Calculated properties

| crystal | space group | case | measured | method | remark | result |
|---|---|---|---|---|---|---|
| ZrZn2 | P-62m | - | ZrZn2 (cubic, Fd-3m): density 7.16 g/cm³ | r²SCAN | - | D_calc 7.304 g/cm3; average distance from each atom to its closest neighbor 2.650 Å; unit cell dimension a 7.184 Å; unit-cell parameter c 3.388 Å; average of the 11 shortest interatomic distances from the Zr site 2.912 Å |
| AgCu5 | P4/mmm | -0.75% uniaxial strain along [110] | - | r²SCAN | - | D_calc 9.474 g/cm3; average distance from each atom to its closest neighbor 2.520 Å; maximum first-shell bond length around copper 2.742 Å |
| HfZrSe3Te | P3m1 | - | - | r2SCAN+rVV10 | - | D_calc 6.559 g/cm3; average distance from each atom to its closest neighbor 2.715 Å; unit cell dimension a 3.821 Å; unit-cell parameter c 12.70 Å; average of the 6 shortest interatomic distances from the Zr site 2.700 Å |
| Ir2Mg3 | P-3m1 | - | - | r²SCAN | - | D_calc 8.448 g/cm3; average distance from each atom to its closest neighbor 2.594 Å; unit cell dimension a 4.441 Å; unit-cell parameter c 5.263 Å; average distance from the Mg site to the atoms in its nearest-neighbour shell 2.872 Å |
| LiAgTe | Cmme | - | - | HSE | - | D_calc 4.860 g/cm3; average distance from each atom to its closest neighbor 2.705 Å; unit cell dimension a 6.523 Å; unit-cell parameter b 7.418 Å; unit-cell parameter c 6.847 Å; average of the 6 shortest interatomic distances from the Te site 2.754 Å |
| LaCu2SiAs | I4mm | - | - | r²SCAN | - | D_calc 6.921 g/cm3; average distance from each atom to its closest neighbor 2.544 Å; unit cell dimension a 4.214 Å; unit-cell parameter c 9.968 Å; average of the 4 shortest interatomic distances from the Cu site 2.462 Å |
| ordered In0.5Al0.5Bi | R3m | - | - | r²SCAN | - | D_calc 6.572 g/cm3; average distance from each atom to its closest neighbor 2.812 Å; unit cell dimension a 4.639 Å; unit-cell parameter c 45.54 Å; average of the 4 shortest interatomic distances from the Bi site 2.844 Å |
| KNaSe | F-43m | - | - | GGA-PBEsol | - | D_calc 2.463 g/cm3; average distance from each atom to its closest neighbor 3.137 Å; mean bond length at the Na site for 4-fold coordination 3.137 Å; mean bond length at the K site for 4-fold coordination 3.137 Å |
| SrSc2S2Se2 | Cccm | - | - | r²SCAN | - | D_calc 3.404 g/cm3; average distance from each atom to its closest neighbor 2.590 Å; unit cell dimension a 6.818 Å; unit-cell parameter b 10.76 Å; unit-cell parameter c 10.63 Å; mean bond length at the Sr site for 8-fold coordination 3.215 Å |
| TiPdZnIn | F-43m | - | - | r²SCAN | - | D_calc 8.481 g/cm3; average distance from each atom to its closest neighbor 2.771 Å; unit cell dimension a 6.399 Å; average of the 8 shortest interatomic distances from the Zn site 2.771 Å |
| Mg3Cd3HfO8 | C2/m | - | - | r²SCAN | - | D_calc 6.438 g/cm3; average distance from each atom to its closest neighbor 2.163 Å; unit cell dimension a 9.024 Å; unit-cell parameter b 9.038 Å; unit-cell parameter c 6.328 Å; conventional unit cell angle β 134.2 deg |
| Au3Cd2 | I4/mmm | - | - | r²SCAN | - | D_calc 14.62 g/cm3; average distance from each atom to its closest neighbor 2.888 Å; unit cell dimension a 3.212 Å; unit-cell parameter c 17.97 Å; average of the 12 shortest interatomic distances from the Cd site 3.002 Å |
| Ag2HgSnS2Te2 | Fmm2 | - | - | r²SCAN | - | D_calc 6.083 g/cm3; average distance from each atom to its closest neighbor 2.583 Å; unit cell dimension a 8.488 Å; unit-cell parameter b 8.903 Å; unit-cell parameter c 12.35 Å; mean bond length at the Te site for 4-fold coordination 2.791 Å |
| Hf2Ti3VIn2C2 | Fmmm | - | - | r²SCAN | - | D_calc 8.415 g/cm3; average distance from each atom to its closest neighbor 2.287 Å; unit cell dimension a 8.232 Å; unit-cell parameter b 8.579 Å; unit-cell parameter c 8.999 Å; mean bond length at the Ti site for 2-fold coordination 2.132 Å |
| MoNiAl2 | P4mm | - | - | GGA-PBEsol | - | D_calc 6.231 g/cm3; average distance from each atom to its closest neighbor 2.577 Å; unit cell dimension a 2.670 Å; unit-cell parameter c 7.796 Å; average of the 12 shortest interatomic distances from the Al site 2.756 Å |
| Gd3Te2Se | P-3m1 | - | - | GGA-PBEsol | not the ground state | D_calc 8.181 g/cm3; average distance from each atom to its closest neighbor 2.977 Å; unit cell dimension a 4.240 Å; unit-cell parameter c 10.50 Å; average of the 6 shortest interatomic distances from the Gd site 3.012 Å |